## orthorhombic Ag3BrI2 (space group Imm2)
r2SCAN results
ΔEf: -0.45 eV atom⁻¹